Simulation summary

With r2SCAN, we obtain for an O atom (bonded to 1 In and 2 Ga; 3.61 Å from the defect) at an O vacancy holding one H (charge +1; as H on metal; the missing O was bonded to 2 In and 1 Zn; nearest metals In at 2.0 Å, In at 2.1 Å, Zn at 2.2 Å, Zn at 3.1 Å and Ga at 3.2 Å) in low-density amorphous InGaZnO4 (5.24 g/cm³) (remark: such values missed their lab check; a learned potential made the glass) a C_Q(¹⁷O) of 3.64 MHz and a η_Q of 0.23.

With rev-vdW-DF2, we obtain for Mo(CO)3 on Si-terminated Mo3Si(110) a Bader net charge Q_ads of -0.07 e, a work function shift on adsorption at 1 adsorbate per 1.35 nm² of 0.49 eV and a highest harmonic vibrational frequency of the adsorbate of 1975 cm^-1.

Calculations on fluorinated monoclinic HfO2(001), with 7.6 bridging F per nm², after adsorbing 7.6 HF per nm² (1.05 nm² cell) with r²SCAN+rVV10 (remark: a rebuilt layer, which a real surface needn't reach; from a provisional projection; the starting surface has a lower form) yield an average O-Hf back-bond ICOHP before surface modification (bonds that stay intact, surface O that receives 2 added H) of -7.05 eV and an average O-Hf back-bond ICOHP after surface modification (unbroken bonds, surface O with 2 added H) of -3.02 eV.

With HSE06, we obtain for the point defect Nb_Al in AlN (aluminum nitride) a ZPL position for electron capture by a center of charge +2 of 2.84 eV, a Franck–Condon relaxation energy on electron trapping by the +2 charge state of 0.86 eV, a mean phonon energy E_ph for capture of an electron by the +2 charge state of 98 meV, a Huang–Rhys factor (lower bound) for electron capture in the +2 charge state of 8.8, a classical barrier height E_b for radiationless electron capture at defect charge +2 of 1.14 eV and an E_em (radiative e⁻ capture, initial charge +2) of 1.98 eV.

With transition-state theory on r²SCAN+rVV10, we obtain for the reaction Si-CH3 + HF → Si-F + CH4 of one molecule with one Si-CH3 bond in a-SiCN:H with 39 at.% H (modeled as Si36N22C28H54) (scissile bond of 1.87 Å chosen to give a low-energy transition structure, attacked Si center bearing 2 N and 2 C, departing C bearing 3 H and 1 Si, angled 110°, 111° and 113° from that bond) (remark: not checked against measurements; the glass is a bond-switching model; other bonds change too; no tunnelling or back reaction) a log10 of the pre-exponential factor in s⁻¹ at 900 °C, including the zero-point contribution of 12.3.

With r²SCAN on HSE06 geometries, we obtain for the point defect Cu_Hf in HfZrO4 (hafnium zirconium oxide) (space group #7) (polar orthorhombic phase, Hf and Zr in alternate (001) planes, charge 0, spin 3/2, about C1 symmetry, nucleus: O with 1 Cu at 2.01 Å, 1 Hf at 2.04 Å and 1 Zr at 2.16 Å, 2.01 Å from the atom with the most spin) (remark: a lower, rearranged state exists) a ¹⁷O quadrupolar coupling constant C_Q of -4.02 MHz and an atomic spin population (Voronoi partitioning) of 0.219 electrons.

With RPBE + Boltzmann transport, we obtain for C40 NbSi2 (remark: the same calculation in r2SCAN missed its lab check) an electrical resistivity due to phonon scattering at 673 K, current along a of 112 uOhm cm, a ρ_c(673 K), phonon-limited of 61.8 uOhm cm and a direction-averaged phonon-limited resistivity at 673 K of 88.0 uOhm cm.

Calculations on one N atom captured by the Ti monovacancy in intermetallic TiAl (space group #123) (N coordination: 2 Al + 3 Ti) with r2SCAN (remark: not checked against measurements; run without spin, though r2SCAN would give the crystal moments; a site further from the vacancy may bind it more) yield a vacancy trapping energy of interstitial nitrogen neglecting zero-point energy (positive when trapping is favorable) of 0.04 eV and an interstitial N–vacancy binding energy including zero-point energy (positive = attractive) of 0.04 eV.

Calculations on the formation of MoO(SiH3)(OH)Br2 from MoO2Br2 and SiH4 via gas-phase addition with ωB97M-V//ωB97X-D3(BJ) (remark: not checked against measurements) yield an enthalpy change of the reaction at 298 K of 27.2 kJ/mol, a Gibbs free energy of reaction at 100 °C and 1 bar of 77.7 kJ/mol, a Gibbs free energy of reaction at 200 °C and 1 bar of 91.3 kJ/mol, a Gibbs free energy of reaction at 300 °C and 1 bar of 104.5 kJ/mol and a Gibbs free energy of reaction at 400 °C and 1 bar of 117.5 kJ/mol.

With r²SCAN with semicore states, we obtain for an O atom (bonded to 1 In, 1 Ga and 1 Zn at 1.82 to 2.18 Å) in amorphous In-Ga-Zn oxide (In:Ga:Zn = 2:1:1) (defect-free, quenched sample 3) (remark: such values missed their lab check; a learned potential made the glass; the sign means little, as η is near 1) a C_Q(¹⁷O) of -3.56 MHz.

Calculations on an Al atom (bonded to 3 O at 1.73 to 1.88 Å; 1.6 Å from the defect's centre; 1.1 Å into the amorphous Al2O3 from the interface) at an O vacancy (charge 0; 1.2 Å into the amorphous Al2O3 from the interface) in a stack of Al2O3 on SiO2 (both amorphous) with PBEsol ΔSCF on HSE06 geometries (remark: atoms' shifts narrowly missed their lab check; one small model of the interface; the frozen core made Al's shifts 12% off in test molecules) yield an Al 2p core-level shift relative to the same atom in the defect-free structure of -1.07 eV, an initial-state contribution to the Al 2p core-level shift relative to the same atom without the defect of -0.38 eV and a core-hole screening contribution to the Al 2p shift with respect to the same atom in the absence of the defect of -0.69 eV.

Calculations on the gas-phase reaction Zr(NEt2)(OMe)3 → ZrH(OMe)3 + EtN=CHMe with PBE0-D3(BJ) yield an imaginary frequency of the transition state (absolute value) of 222 cm^-1, a C···H separation in the TS structure for the bond undergoing scission of 2.008 angstrom, a Zr···N separation in the TS structure for the bond undergoing scission of 2.425 angstrom and a forming Zr-H bond length in the transition state of 1.949 angstrom.